Computed values

ordered CdS0.25Se0.25Te0.5 [P3m1]
functional: revTPSS
remark: doubtful: it includes the strain energy of another functional's geometry
formation energy: -0.43 eV per atom